{"formula": "Al(CH3)3Cl* + MoCl4* → Al(CH3)2Cl* + Mo(CH3)Cl4* on Mo(321)", "xc": "rev-vdW-DF2", "remark": "this method missed its lab check; the barrier may be far too high, as the path may not begin at the reactant's lowest pose; only an estimate, as no saddle converged; further bonds break past the saddle", "activation barrier from the separately adsorbed reactants [eV]": 1.35}
{"formula": "CH2NC(CH3)NC* + O* → CHNC(CH3)NC* + OH* on Ru(10-15)", "xc": "RPBE//rev-vdW-DF2", "activation barrier from the separately adsorbed reactants [eV]": 1.78}